formula & space group & case & theory & result \\
\hline
Ba$_{2}$InAlO$_{5}$ & P6$_{3}$/mmc, no. 194 & - & DD-r2SCANH with spin-orbit coupling & calculated band gap 4.53 eV \\
C6H8N4S & C2/c & - & r2SCAN+rVV10 & depth of the self-trapped hole's level 1.12 eV; hole self-trapping energy 0.384 eV \\
Sr$_{3}$Zr$_{2}$O$_{7}$ & Cmc2$_{1}$, no. 36 & (100)-oriented surface & DFT-r2SCAN & surface energy 0.79 J/m² \\
LaAlTeO$_{6}$ & P-31c, no. 163 & - & DFT-HSE06 & net magnetic moment 0.00 μB per atom \\